DFT results

r2SCAN meta-GGA predicts that P6_3mc ZnO with a substitutional Sb_Zn concentration of 8.8×10²⁰ cm⁻³ (2.08% of Zn sites) (periodic array of neutral dopants, at the undoped r2SCAN lattice, site symmetry 3m, no spin-orbit coupling) (remark: not checked against measurements; another form is close in energy, and other methods may prefer it) has a rigid-band E_F − E_CBM of the pure host at equal electron concentration of 1.060 eV and a Fermi-level DOS of the undoped crystal in the rigid-band approximation (RBA) at the same electron density n of 1.7e+21 per eV per cm³. PBE0-D3(BJ)//ωB97X-D3(BJ) gives the gas-phase dissociation Co(NH2)(chd) → Co(NH2) + chd (chd: 1,3-cyclohexadiene) (remark: not checked against measurements; a ground state's spin is unsure) an energy required to break the bond at T = 0 K of 1.92 eV. HSE06 hybrid DFT predicts that C on O's site next to C on Si's site in α-quartz SiO2 in P3221 (charge -1, spin 1/2, about C1 symmetry, nucleus: O with 2 Si at 1.58 to 1.65 Å, 2.66 Å from the atom with the most spin) (remark: this charge is never the stable one) has a ¹⁷O A-tensor eigenvalue of smallest magnitude of -8.37 MHz, a ¹⁷O principal hyperfine coupling constant (middle by magnitude) of -8.42 MHz, a ¹⁷O HFC principal value A_ii (greatest in magnitude) of -16.3 MHz and a core correction A_1c to the ¹⁷O Fermi-contact hyperfine coupling of 1.61 MHz. r²SCAN+rVV10 gives an Ag substitutional on B in h-BN (remark: the spin is unsure) an unpaired electron count at charge 0 of 2, an unpaired electron count at charge -1 of 1 and an unpaired electron count at charge -2 of 0.0. rev-vdW-DF2//r²SCAN+rVV10 predicts that MoCl5 adsorbed on a full inhibitor layer of pyrrole (bound by pyrrole → C4H4N* + ½ H2; 4.6 per nm²), less one molecule per cell, on bare Mo(110) (1.54 nm² cell) (remark: not checked against measurements; the inhibitors move aside, over an unknown barrier) has an adsorption energy for molecular (undissociated) adsorption, negative if favourable of -2.95 eV. scalar-relativistic PBE0 predicts that an isolated pair of neutral Ar and In atoms (lowest electronic state found, classical scattering by the repulsive part of the potential, by centre-of-mass energy) (remark: not checked against measurements) has a σ_m at 100 eV of 4.43 Å², a σ_m at 300 eV of 2.59 Å², a σ_m at 1000 eV of 1.36 Å² and a σ_m at 3000 eV of 0.665 Å². r2SCAN meta-GGA predicts that an O atom (bonded to 2 In and 1 Ga at 1.82 to 2.09 Å) in amorphous indium gallium zinc oxide with an atomic ratio of In:Ga:Zn = 1:1:2 (defect-free, quenched sample 5) (remark: such values missed their lab check; a learned potential made the glass) has a ¹⁷O C_Q of 5.40 MHz and an EFG asymmetry parameter η of 0.56. PBE0-D3(BJ)//ωB97X-D3(BJ) predicts that gaseous InCl2(StBu) (name: (tert-butanethiolato)dichloroindium) (remark: not checked against measurements) has a VIE of 9.26 eV, an IP_ad of 8.79 eV, a vertical first electron affinity of 0.66 eV, an adiabatic electron affinity (AEA) of 1.93 eV and a vertical detachment energy of the anion of 3.01 eV. r²SCAN on r²SCAN+rVV10 geometries gives a C atom (bonded to 3 H and C; C-C 1.54 Å) of intact adsorbed GaEt3 on bare, unpassivated amorphous InGaZnO4 (coverage 0.86 per nm²) (remark: one small patch, and a learned potential made the glass; partly dissociated, with a bond stretched by over 18%; at best metastable, as a reacted form is lower) a Bader atomic charge q(C) in the electronic ground state of -0.04 e, a Bader charge on core-ionised C, counting the hole's positive charge of -1.07 e and an increase in the adsorbate's Bader electron population with the core hole (an overestimate of the charge transfer) of 0.19. PBEsol ΔSCF on r²SCAN geometries predicts that interstitial W in α-Al2O3 (charge 0, atom: O with 4 Al at 1.85 to 2.21 Å and 1 W at 2.20 Å, 2.2 Å from the defect) (remark: such values missed their lab check) has an E_B(O 1s) − E_B(O 1s, perfect crystal) of -0.29 eV. HSE06 on r²SCAN geometries predicts that an O atom (bonded to 3 In at 2.11 to 2.17 Å) in amorphous indium gallium zinc oxide with an atomic ratio of In:Ga:Zn = 3:1:1 (defect-free, quenched sample 1) (remark: such values missed their lab check; a learned potential made the glass) has a ¹⁷O C_Q of 3.97 MHz. rev-vdW-DF2 gives Cl replacing one Se atom in an isolated Janus MoSSe monolayer of 2H type (remark: such values missed their lab check) a (+1/0) thermodynamic transition level above the valence band edge of 1.05 eV, a (+1/0) thermodynamic transition level below the conduction band edge of 0.57 eV, a vacuum-aligned ε(+1/0) of -4.81 eV, a (0/-1) thermodynamic transition level above the valence band edge of 1.85 eV, a (0/-1) thermodynamic transition level below the conduction band edge of -0.24 eV and a vacuum-aligned ε(0/-1) of -4.01 eV.